Calculated properties

Experimentally, SiC (3C, F-43m) has a smallest direct gap of 6.0 eV (298 K).
Q: What does PBE give for 2H-silicon carbide (P63mc)?
A: The calculated least direct gap is 3.95 eV.